Compound  Space group  Method  Result
monoclinic RbPdNpSe3 (rubidium palladium neptunium selenide)  P21/m, No. 11  r²SCAN+rVV10  magnetic moment 0.0 μB per atom
CaGaSb  Pnma  r²SCAN+rVV10  electrons per atom (filled shells, Ga 4s) 1.5; band centre from the valence band top (filled shells, Ga 4s) -6.06 eV; electrons per atom (filled shells, Ga 4p) 2.3; band centre from the valence band top (filled shells, Ga 4p) -3.15 eV; electrons per atom (filled shells, Sb 5s) 1.5; band centre from the valence band top (filled shells, Sb 5s) -9.76 eV
monoclinic RbAuBr3 (rubidium gold bromide)  C2/m, No. 12  HSE  calculated least direct gap 0.86 eV; calculated band gap with spin-orbit coupling 0.75 eV; calculated least direct gap with spin-orbit coupling 0.85 eV
Ba2V2OSe2F2  I4/mmm  r²SCAN shifted to the HSE06 gap  refractive index at long wavelengths 2.19; electronic permittivity 4.81; refractive index at 589 nm 2.29; birefringence at long wavelengths 0.144; birefringence at 589 nm 0.195; onset of direct absorption at 1 per μm 3.21 eV
orthorhombic Pd3SnO6 (palladium tin oxide)  Cmmm, No. 65  r²SCAN  volume 12 Å³ per atom
rhombohedral CsTl2InF6 (cesium thallium indium fluoride)  R-3m, No. 166  r²SCAN  electron density of states mass 1.6 m_e; effective density of conduction states at 300 K 4.9e+19 per cm³; distance to the next conduction band 0.91 eV; hole mass 4.5 m_e; hole density of states mass 17 m_e; effective density of valence states at 300 K 1.8e+21 per cm³
monoclinic Rb2GaTiBr6 (rubidium gallium titanium bromide)  P21/c, No. 14  r²SCAN+U+rVV10  magnetic moment 0.0 μB per atom
monoclinic Sr3MgRu2O9 (strontium magnesium ruthenium oxide)  P21/c, No. 14  r²SCAN shifted to the HSE06 gap  refractive index at 589 nm (along b) 2.64; refractive index at 589 nm (perpendicular to the ab plane) 2.64; refractive index at 589 nm (along a) 2.72
monoclinic Ti3Fe5As4 (titanium iron arsenide)  Pm, No. 6  r²SCAN  states at the Fermi level 0.43 per eV per atom
rhombohedral BaSrNCl  R-3m, No. 166  HSE  calculated least direct gap 2.36 eV; calculated band gap with spin-orbit coupling 2.34 eV
VWB3  Cmcm  r²SCAN  reflectance (450 nm) 48 %; reflectance (550 nm) 58 %; reflectance (633 nm) 63 %; reflectance (650 nm) 63 %
Y2MgAu2  P4/mbm  r²SCAN  electrons per atom (filled shells, Y 4d) 2.3; band centre from the Fermi level (filled shells, Y 4d) -2.24 eV; electrons per atom (filled shells, Au 5d) 9.6; band centre from the Fermi level (filled shells, Au 5d) -5.15 eV